Computed values

rhombohedral yttrium telluride (Y$_{2}$Te$_{3}$) (space group R-3m), I-on-Te substitution, Wyckoff site 6c, atomic coordinates 0, 0, 0.22 by HSE06 hybrid DFT (remark: further charges may be stable) => (1+/0) CTL above the VBM 1.47 eV, (1+/0) CTL below the CBM 0.04 eV